First-principles data

| crystal | space group | system | method | remark | result |
|---|---|---|---|---|---|
| Sr₃IrN₃ | P6₃/m, hexagonal | - | PBEsol | - | density of states within about 0.4 eV of the Fermi level 0.611 states/eV per atom |
| Cd₂Hg₃ZnSe₆ | P3m1, trigonal | - | PBE0 | - | theoretical widest gap near the Fermi level 1.174 eV; theoretical gap between filled and empty levels 1.174 eV |
| GeSe2 | I-42d | W substituting for Ge, 1 in 10 | HSE06 | - | substitution energy 1.4 eV |
| Al₅P₄Sb | Cm, monoclinic | neutral vacant P site (Va_P) (site 3 of 4), 50 atoms/cell | HSE06 | - | mean outward shift of the defect site's first shell of neighbours -0.146 Å; largest shift of a host atom 0.593 Å |
| Sc₂ZrO(11-20) slab | P6₃/mmc, hexagonal | 7.9 Å thick film | LDA | - | work function 3.3 eV |
| AgInSn | P2/m, monoclinic | neutral In on the Sn site (In_Sn), 24 atoms/cell | HLE17 | - | density of states within about 0.4 eV of the Fermi level 0.392 states/eV per atom |
| TaRu₂(001) slab | I4₁/amd, tetragonal | 6.0 Å thick film | PET-OMat-S (machine-learned potential) | - | surface energy 2.6 J/m² |
| Ba2SrZn2Ga2 | R-3m | - | optB88-vdW | doubtful: it includes the strain energy of another functional's geometry | formation energy -0.4 eV per atom |